Calculated properties

## Al$_{2}$O$_{3}$/Al$_{0.25}$Ga$_{0.75}$N(0001) interface, O atom (bonded to 3 Al at 1.74 to 1.84 Å; 3.3 Å from the defect's centre; 1.4 Å into the amorphous Al2O3 from the interface at the N face (000-1) of Al0.25Ga0.75N) at an N dangling bond (backed by two Ga and one Al) with O in place of the N (charge 0; 1.2 Å into the Al0.25Ga0.75N from the interface at the N face (000-1) of Al0.25Ga0.75N) in a stack
HSE06 results
remark: one small model of the interface; the glass has partly ordered
IAO-derived net atomic charge q(O) in the ground state: -0.90 e